First-principles data

| compound | space group | case | functional | remark | ⁶³Cu quadrupole coupling constant CQ [MHz] |
|---|---|---|---|---|---|
| monoclinic hafnium oxide | #14 | lutetium on the hafnium site complexed with a copper interstitial (Lu_Hf–Cu_i), charge -1, spin 1/2, about C1 symmetry, nucleus: Cu with 4 O at 1.96 to 2.34 Å, 3 Hf at 2.59 to 2.74 Å and 1 Lu at 2.64 Å, part of the defect and with the most spin | PBEsol on HSE06 geometries | not checked against measurements; this charge is never the stable one | -32.2 |